{"compound": "Sr3Ga2O6", "space_group": "I4/mmm, tetragonal", "method": "HSE06", "volume [Å³ per atom]": 13.6}
{"compound": "Sr2MgOsO6", "space_group": "I4/m", "method": "HSE06", "largest atomic moment [μB]": 0.87, "magnetisation [T]": 0.00, "lead of parallel spins over the best other order [meV per magnetic atom]": -20}
{"compound": "Cs3MgH5", "space_group": "I4/mcm, tetragonal", "method": "r²SCAN+rVV10", "density [g/cm³]": 3.34, "energy above competing phases [meV/atom]": 1, "cohesive energy [eV/atom]": 2.11}
{"compound": "B1 zinc(II) oxide", "method": "B3LYP", "formation energy [eV per atom]": -1.46, "experiment": "ZnO (wurtzite, P63mc): formation enthalpy = -83.17 kcal/mol"}
{"compound": "MgGeTeO6", "space_group": "P-31c, trigonal", "method": "r²SCAN", "density [g/cm³]": 5.47, "energy above competing phases [meV/atom]": -3, "cohesive energy [eV/atom]": 4.56}
{"compound": "Pd2BiTe", "space_group": "P-6m2, hexagonal", "method": "r²SCAN", "magnetic moment [μB per atom]": 0.00}
{"compound": "SrCa2UN4", "space_group": "Fmm2, orthorhombic", "method": "r²SCAN", "bulk modulus [GPa]": 101}
{"compound": "TiSn2O6", "space_group": "P42/mnm, tetragonal", "method": "HSE06", "magnetic moment [μB per atom]": 0.00}